First-principles data

Bi$_2$In$_4$Se$_9$ (P$\bar{3}$c1) was studied in r²SCAN's bands fitted to HSE06's (with spin-orbit coupling), where its E$_g$ used (HSE06+SOC) equals 1.03 eV.

Within HSEsol, InGa$_2$AlO$_6$ (Pna2$_1$) is found to have a V/N of 10.4 A^3/atom.

Within r²SCAN, with independent particles, PaCu$_4$Al$_2$ (I4/mmm) is found to have an Im(ñ) of the film at 248 nm of 2.91 and a thin-film refractive index (n) at λ = 248 nm of 1.74.

Zr$_3$TaN$_2$ (P4/nmm) was studied in r2SCAN, where its bandwidth of hyperbolic dispersion equals 0.00 eV, its CIELAB chroma equals 12, its lightness in CIE L*a*b* colour space equals 78, its a* (redness/greenness) equals -3, its yellowness (b*) equals 12 and its smallest eigenvalue of the plasma frequency tensor equals 2.63 eV.

Within r²SCAN+U, BaW2O6 (C2/m) is found to have a calculated density of 7.08 g cm⁻³ and an energy relative to competing phases of 68 meV atom⁻¹.

Within r²SCAN with independent particles and HSE06's gap, at 589 nm, hexagonal delafossite CuScO$_2$ (gap: HSE06, wavelength: 589, thickness: 500) is found to have a real part of the refractive index at 589 nm (provided the direct gap exceeds the photon energy) of 2.30 and a Δn at 589 nm (for hν < direct E$_g$) of 0.205.

Within r2SCAN, LaTcSi (P4/nmm) is found to have a magnetization M of 0.00 μ_B/atom.

The (11-24) surface of HoHfB4 (P6/mmm) was studied in r2SCAN, where its surface energy γ equals 2.76 J m⁻².

Within r²SCAN+rVV10, Pr$_2$CuBi$_4$ (P$\bar{4}$m2) is found to have a calculated density of 9.71 g cm⁻³, an energy relative to competing phases of 3 meV atom⁻¹ and an electronic density of states at the Fermi level N(E$_F$) of 0.40 per eV per atom.

Within r2SCAN, ZnAs (Pbca) is found to have a calculated min. direct gap of 1.03 eV.

Within r2SCAN, BiScO$_4$ (Cmmm) is found to have an E$_{form}$ of -2.14 eV per atom.

Within r2SCAN, rock-salt SrO (Fm$\bar{3}$m) is found to have a r2SCAN-BTE phonon thermal conductivity at 300 K, maximised over all directions of 13.31 W m-1 K-1.

Within r²SCAN+rVV10, NaCuSe2 (P21/c) is found to have a calculated band-gap energy of 0.33 eV.

wurtzite LiCl was studied in r2SCAN, where its E$_{form}$ equals -2.07 eV per atom. When LiCl (Fm-3m) is measured, the formation enthalpy is -405.7 kJ/mol (298 K).

Within r2SCAN, InAsSe(100) (Pbam) is found to have an E$_{vac}$ − E$_{VBM}$ of 5.56 eV.

Within HSE06, Li$_2$MnV(PO$_4$)$_2$ (P2$_1$/m) is found to have a calculated min. direct gap of 3.90 eV.

Sr$_3$Ga$_8$(011) (Immm) was studied in r2SCAN, where its surface energy γ equals 0.82 J m⁻².

Within r2SCAN, Na$_5$GaGe$_2$ (Ibam) is found to have a V/N of 22.1 A^3/atom.

4H-BaMnO$_3$ was studied in Boltzmann equation in r²SCAN+U (remark: without scattering by spins), where its r2SCAN+U Boltzmann-transport phonon thermal conductivity anisotropy factor (highest/lowest direction) at T = 300 K equals 1.10, its lowest directional κ$_L$ at 300 K (r2SCAN+U, phonon BTE) equals 6.38 W m-1 K-1 and its average lattice thermal conductivity at 300 K from the Boltzmann transport equation with r2SCAN+U equals 6.59 W m-1 K-1.

Within strained cells' levels (r²SCAN, without spin-orbit coupling), Nb$_2$Pd$_3$Se$_8$ (Pbam) is found to have a deformation potential E$_{def}$ of the valence band of 1.8 eV.

Within r2SCAN, ScMg2Ni (Cmcm) is found to have a phonon-limited resistivity at 300 K along the most conductive direction (r2SCAN) of 22.20 μΩ cm, a ratio of the largest to the smallest principal resistivity calculated with r2SCAN of 1.33, a ρ$_{ph}$(77 K) from Ziman's resistivity formula of 4.41 μΩ cm, a temperature coefficient of the phonon-limited resistivity at 300 K in r2SCAN of 0.358 % per K, a Drude relaxation time at 300 K (r2SCAN) of 10.2 fs and a ħω_p (r²SCAN) of 4.35 eV.

Within r²SCAN+rVV10, Ag2MgGeO4 (Pc) is found to have a rigidity modulus of 20 GPa and an E of 56 GPa.

Within HSE06 with spin-orbit coupling where it matters, at 300 K, Pb2CrO5 (C2/m) (carriers: holes) is found to have a HSE06 density-of-states hole mass m$_{dh}$ of 3.84 mₑ.

Within HSE06, RbCo$_3$O$_6$ (C2/m) is found to have an E$_{form}$ of -1.23 eV per atom.

Within r2SCAN, PtAg2 (Immm) is found to have a V/N of 16.5 A^3/atom.

SnP$_2$S$_6$ (R3) was studied in HSE06 with spin-orbit coupling where it matters, averaged at 300 K, over all directions, where its HSE06 mean hole effective mass m$_h$* equals 1.15 mₑ.

Within r²SCAN, from the optical spectrum, Ta$_3$WTe$_2$S$_6$ (Imm2) is found to have a free-carrier plasma energy of 2.06 eV.

Within HSE06, Cs2Cd2S3 (C2/m) is found to have a calculated min. direct gap of 2.42 eV, a calculated density of 4.32 g cm⁻³ and an energy relative to competing phases of 27 meV atom⁻¹.

Sr3Zr2O7 (I4/mmm) was studied in r²SCANh (remark: without LO-TO splitting), where its top zone-centre optical mode equals 734 cm⁻¹.

K2PdAs2 (Cmcm) was studied in r²SCAN+rVV10, where its magnetization M equals 0.00 μ_B/atom.

Within r²SCAN+rVV10, Hf3AlC2 MAX phase (P63/mmc) is found to have a calculated density of 10.72 g cm⁻³, an energy relative to competing phases of 1 meV atom⁻¹, a cohesive energy of the solid of 7.46 eV per atom and an electronic density of states at the Fermi level N(E$_F$) of 0.22 per eV per atom. As measured, it has a density of 10.65 g/cm³ (theoretical density from lattice parameters).

Within r2SCAN, Sr$_3$In$_4$Pb (Cmcm) is found to have a phonon-limited resistivity at 300 K along the most conductive direction (r2SCAN) of 44.97 μΩ cm.